formula	system	method	remark	result
dried amorphous SiO2 surface exposing strained Si sites (free OH density 1.4 nm⁻²)	reaction O-H* + Ru(tmm)(CO)3 → O-Ru(CO)3(tmm·H)* (Ru(tmm)(CO)3 = tricarbonyl(trimethylenemethane)ruthenium), 1.45 nm² cell, gas at 10 Pa	transition-state theory on optB88-vdW//r²SCAN+rVV10	r2SCAN+rVV10 missed its lab check on sticking probabilities; a lower path may exist; one patch of a glass that a learned potential made; the saddle covers only part of the step; the saddle may be that of another motion; the slab has a lower form	Arrhenius activation energy referenced to the adsorbed state at 250 °C 0.78 eV; log10 of the rate constant from the adsorbed state in s⁻¹ at 250 °C 5.1; log10(k_−1/s⁻¹) for the reverse step at 250 °C 3.6; log10 of the site-normalised forward rate (s⁻¹) at 250 °C, reverse step neglected -0.9
InGaZnO4 (amorphous)	O atom (bonded to 2 In and 1 Ga; 3.67 Å from the defect) at an O vacancy holding one H (charge -1; as H on metal; the missing O was bonded to 1 In, 1 Ga and 2 Zn; nearest metals Ga at 2.0 Å, In at 2.1 Å, Zn at 2.3 Å, Zn at 2.4 Å and In at 3.6 Å)	r2SCAN	not checked against measurements; a learned potential made the glass; it may ionize in a larger cell; metals trap two of the electrons, and in HSE06 such forms are almost never as stable as charge +1; without the cell's charged background, about 0.2 eV higher per unit of positive charge; with the core hole its sign may differ	initial-state O 1s core-level binding energy shift relative to the O average in the defect-free film -0.18 eV; defect-induced initial-state shift in the O 1s binding energy of the same atom -0.18 eV
Si	interstitial vanadium atom, in its lowest form at each charge	HSE06	the spin is unsure	one third of the trace of the isotropic elastic dipole tensor, Tr(P)/3, in the +1 charge state with the Fermi energy at the valence-band edge (positive if the defect expands the lattice) 4.5 eV
tricarbonyl(1,3-cyclohexadiene)ruthenium adsorbed on bare RuO2(110)	coverage 0.85 per nm², intact	r²SCAN+rVV10	partly dissociated, with a bond stretched by over 18%; the slab's magnetism is unchecked; the slab's magnetism is probably much exaggerated	Bader charge on the adsorbate (net, positive for electron loss) 1.23 e; ΔΦ_ads -1.23 eV; adsorbate magnetic moment, Hirshfeld spin analysis, magnitude 0.05 Bohr magnetons